{"compound": "amorphous In-Ga-Zn-O (In:Ga:Zn = 5:1:3)", "system": "O atom (bonded to 2 In and 2 Zn; 3.14 Å from the defect) at an O vacancy holding one H (charge +1; as H on metal; the missing O was bonded to 2 In and 2 Zn; nearest metals Zn at 1.9 Å, Zn at 2.0 Å, In at 2.2 Å, In at 2.4 Å and Ga at 3.3 Å)", "method": "DFT (r2SCAN)", "remark": "not checked against measurements; a learned potential made the glass; without the cell's charged background, about 0.2 eV higher per unit of positive charge; with the core hole its sign may differ", "initial-state O 1s binding-energy shift (relative to its element's mean in the defect-free film) [eV]": -0.22, "initial-state O 1s binding-energy shift (relative to the same atom without the defect) [eV]": -0.05}
{"compound": "a-InGaZnO4 obtained at a quenching rate of 3 K ps⁻¹", "system": "O atom (bonded to 1 Ga and 2 Zn; 3.06 Å from the defect) at interstitial H (charge -1; as a hydroxyl; nearest metals Ga at 2.4 Å, Ga at 2.4 Å, Zn at 2.6 Å, Ga at 3.2 Å and Ga at 3.3 Å)", "method": "DFT (r2SCAN)", "remark": "not checked against measurements; a learned potential made the glass; it may ionize in a larger cell; metals trap two of the electrons, and in HSE06 such forms are almost never as stable as charge +1; without the cell's charged background, about 0.2 eV higher per unit of positive charge; with the core hole its sign may differ", "initial-state O 1s binding-energy shift (relative to its element's mean in the defect-free film) [eV]": -0.27, "initial-state O 1s binding-energy shift (relative to the same atom without the defect) [eV]": 0.02}
{"compound": "amorphous In-Zn mixed oxide with a molar In-to-Zn ratio of 1:2", "system": "O atom (bonded to 2 In and 1 Zn; to 2 In and 2 Zn without the defect; 2.70 Å from the defect) at an O vacancy holding two H (charge 0; as two H on metals; the missing O was bonded to 2 In and 1 Zn; nearest metals Zn at 1.8 Å, In at 1.9 Å, In at 2.4 Å, In at 3.1 Å and Zn at 3.6 Å)", "method": "DFT (r2SCAN)", "remark": "not checked against measurements; a learned potential made the glass; with the core hole its sign may differ", "initial-state O 1s binding-energy shift (relative to its element's mean in the defect-free film) [eV]": -0.19, "initial-state O 1s binding-energy shift (relative to the same atom without the defect) [eV]": -0.29}
{"compound": "amorphous Ga-Zn mixed oxide with a molar Ga-to-Zn ratio of 2:1", "system": "O atom (neighbours Zn at 1.90 Å (which has 4 O), Zn at 1.92 Å (4 O), Zn at 2.02 Å (5 O), Zn at 2.16 Å (5 O); 3.2 Å from the defect) at interstitial H (charge -1; as H on metal; nearest metals Zn at 1.7 Å, Ga at 1.7 Å, Ga at 3.2 Å, Ga at 3.3 Å and Ga at 3.4 Å)", "method": "DFT (r2SCAN)", "remark": "not checked against measurements; a learned potential made the glass; usually not the lowest form at this charge; includes a lasting rearrangement of the glass; without the cell's charged background, about 0.2 eV higher per unit of positive charge; with the core hole its sign may differ", "initial-state O 1s binding-energy shift (relative to its element's mean in the defect-free film) [eV]": -0.35, "initial-state O 1s binding-energy shift (relative to the same atom without the defect) [eV]": -0.72}
{"compound": "amorphous In-Ga-Zn-O (In:Ga:Zn = 2:3:1)", "system": "O atom (of a hydroxyl; neighbours Ga at 1.90 Å (which has 5 O), In at 2.22 Å (6 O), In at 2.54 Å (4 O); H at 0.977 Å; 0.98 Å from the defect) at interstitial H (charge -1; as a hydroxyl; nearest metals Ga at 2.3 Å, In at 2.7 Å, In at 2.8 Å, In at 3.1 Å and Ga at 3.2 Å)", "method": "DFT (r2SCAN)", "remark": "not checked against measurements; a learned potential made the glass; it may ionize in a larger cell; metals trap two of the electrons, and in HSE06 such forms are almost never as stable as charge +1; without the cell's charged background, about 0.2 eV higher per unit of positive charge; with the core hole its sign may differ", "initial-state O 1s binding-energy shift (relative to its element's mean in the defect-free film) [eV]": 1.14, "initial-state O 1s binding-energy shift (relative to the same atom without the defect) [eV]": 1.52}
{"compound": "amorphous In-Zn oxide (In:Zn = 1:5)", "system": "O atom (bonded to 4 Zn; 3.06 Å from the defect) at an O vacancy holding one H (charge +1; as H on metal; the missing O was bonded to 1 In and 3 Zn; nearest metals In at 2.0 Å, Zn at 2.1 Å, Zn at 2.3 Å, Zn at 3.1 Å and Zn at 3.2 Å)", "method": "DFT (r2SCAN)", "remark": "not checked against measurements; a learned potential made the glass; without the cell's charged background, about 0.2 eV higher per unit of positive charge; with the core hole its sign may differ", "initial-state O 1s binding-energy shift (relative to its element's mean in the defect-free film) [eV]": 0.17, "initial-state O 1s binding-energy shift (relative to the same atom without the defect) [eV]": 0.13}
{"compound": "amorphous In-Ga mixed oxide with a molar In-to-Ga ratio of 1:5", "system": "O atom (bonded to 3 Ga; 2.78 Å from the defect) at an O vacancy with one H 2.2 Å away (charge -1; as H on metal; the missing O was bonded to 3 Ga; the metals nearest to the vacant site are Ga at 1.5 Å, Ga at 1.6 Å, Ga at 2.2 Å, In at 3.2 Å and Ga at 3.4 Å)", "method": "DFT (r2SCAN)", "remark": "not checked against measurements; a learned potential made the glass; metals trap two of the electrons, and in HSE06 such forms are almost never as stable as charge +1; without the cell's charged background, about 0.2 eV higher per unit of positive charge; with the core hole its sign may differ", "initial-state O 1s binding-energy shift (relative to its element's mean in the defect-free film) [eV]": -0.19, "initial-state O 1s binding-energy shift (relative to the same atom without the defect) [eV]": -0.22}
{"compound": "amorphous In-Ga-Zn oxide (In:Ga:Zn = 1:4:1)", "system": "O atom (neighbours Ga at 1.84 Å (which has 4 O), Ga at 1.88 Å (5 O), Ga at 1.93 Å (5 O)), defect-free, quenched sample 8", "method": "DFT (r2SCAN)", "remark": "not checked against measurements; a learned potential made the glass", "initial-state O 1s binding-energy shift (relative to its element's mean in the defect-free film) [eV]": -0.03}
{"compound": "amorphous In-Ga mixed oxide with a molar In-to-Ga ratio of 1:1", "system": "O atom (bonded to 2 In and 1 Ga; 1.60 Å from the defect) at interstitial H (charge +1; as a hydroxyl; nearest metals Ga at 2.3 Å, Ga at 2.5 Å, In at 2.7 Å, In at 2.8 Å and Ga at 3.3 Å)", "method": "DFT (r2SCAN)", "remark": "not checked against measurements; a learned potential made the glass; includes a lasting rearrangement of the glass; without the cell's charged background, about 0.2 eV higher per unit of positive charge; with the core hole its sign may differ", "initial-state O 1s binding-energy shift (relative to its element's mean in the defect-free film) [eV]": 0.26, "initial-state O 1s binding-energy shift (relative to the same atom without the defect) [eV]": 0.42}
{"compound": "amorphous In-Ga mixed oxide with a molar In-to-Ga ratio of 2:1", "system": "O atom (bonded to 1 In and 3 Ga; 2.66 Å from the defect) at an O vacancy holding two H (charge +2; as one H on metal and a hydroxyl; the missing O was bonded to 1 In and 2 Ga; nearest metals Ga at 2.0 Å, Ga at 2.1 Å, In at 2.4 Å, In at 3.0 Å and Ga at 3.7 Å)", "method": "DFT (r2SCAN)", "remark": "not checked against measurements; a learned potential made the glass; without the cell's charged background, about 0.2 eV higher per unit of positive charge; with the core hole its sign may differ", "initial-state O 1s binding-energy shift (relative to its element's mean in the defect-free film) [eV]": 0.82, "initial-state O 1s binding-energy shift (relative to the same atom without the defect) [eV]": 0.10}
{"compound": "amorphous Ga-Zn mixed oxide with a molar Ga-to-Zn ratio of 5:1", "system": "O atom (bonded to 3 Ga; 2.59 Å from the defect) at interstitial H (charge -1; as H on metal; nearest metals Ga at 1.7 Å, Zn at 1.7 Å, Ga at 3.0 Å, Ga at 3.1 Å and Ga at 3.2 Å)", "method": "DFT (r2SCAN)", "remark": "not checked against measurements; a learned potential made the glass; usually not the lowest form at this charge; includes a lasting rearrangement of the glass; without the cell's charged background, about 0.2 eV higher per unit of positive charge; with the core hole its sign may differ", "initial-state O 1s binding-energy shift (relative to its element's mean in the defect-free film) [eV]": 0.06, "initial-state O 1s binding-energy shift (relative to the same atom without the defect) [eV]": 0.37}